Computed values

- Zn2As3I [C2/c, no. 15], +1.5% uniaxial strain parallel to [010]: HSE06@PBE calculated band-gap energy 1.6 eV
- Hg3S2Se [P3m1, no. 156]: Stillinger-Weber (force field) VRH shear modulus G 22.21 GPa, Hill Young's modulus EH 59.55 GPa, elastic constant C11 93.89 GPa, elastic constant C12 49.15 GPa, elastic constant C13 44.26 GPa, elastic constant C33 97.90 GPa
- hafnium zirconium nitride HfZrN2 [P4/mmm, no. 123]: PBE density of electronic states g(E) within roughly 0.2 eV on either side of the Fermi level 0.321 states/eV per atom, ⟨vF⟩ 9.787 10⁵ m/s, VRH shear modulus G 153.8 GPa, Hill Young's modulus EH 386.0 GPa, elastic constant C11 460.5 GPa, elastic constant C12 208.8 GPa
- strontium vanadium tin sulfide Sr2VSnS6 [P-3m1, no. 164], pressurized to 6 GPa: PBEsol density of electronic states g(E) within roughly 0.2 eV on either side of the Fermi level 0.302 states/eV per atom, spin polarization near EF 83.43 %, largest single-site spin moment (m_max) 0.998 Bohr magnetons
- SiC3 [P-4m2, no. 115], (001) in-plane biaxial strain of +3%: Tersoff (force field) atomic volume 9 Å³ per atom
- NiCu3 intermetallic [R-3m, no. 166], +2% biaxial (0001) strain at constant perpendicular cell length: PBEsol density of electronic states g(E) within roughly 0.2 eV on either side of the Fermi level 0.530 states/eV per atom, ⟨vF⟩ 5.313 10⁵ m/s, energy relative to the unstrained structure 10.66 meV atom⁻¹, average in-plane normal stress (+ tensile, − compressive) 7.643 GPa
- Pb5STe4 [I4/mmm, no. 139], (001) in-plane biaxial strain of +0.75%: PBE energy relative to the unstrained structure 1.234 meV atom⁻¹, average in-plane normal stress (+ tensile, − compressive) 0.781 GPa
- Ag2In2Sn intermetallic [Cm, no. 8]: PET-OMAD-S (machine-learned potential) (remark: without LO-TO splitting) highest Γ-point phonon frequency 140 cm^-1